Computed values

LiPdH (P4/mmm), structure optimized with r2SCAN | r²SCAN + SOC | mean Fermi velocity v_F: 10.3 ×10⁵ m/s
OH- and H-passivated Si(100)-(2×1) with one of each on every dimer and the OH groups lined up on a single side of the row, reaction O-H* + Ru(EtCp)2 → O-Ru(EtCp)* + EtCpH (Ru(EtCp)2 = bis(ethylcyclopentadienyl)ruthenium) at a full inhibitor layer of (dimethylamino)trimethylsilane (bound by SiMe3(NMe2) + H* → SiC3H9* + C2H7N; 3.4 per nm²), less one molecule per cell,, 1.18 nm² surface unit cell | HSE06-D3(BJ)//r²SCAN+rVV10 (remark: not checked against measurements) | ΔE_r for forming the adsorbed products from the non-interacting reactants: 1.52 eV